Computed values

Within DFT (r2SCAN), the (1 1 0) facet of Pd2 Sr1 Zn2 (space group I4/mmm) is found to have an E_surf of 0.98 J/m².